First-principles data

When a (001)-oriented surface of ZnAs (Pbca) (3.8 Å slab) is calculated with PBE, the theoretical smallest valence-to-conduction band gap at the same k-point is 1.405 eV.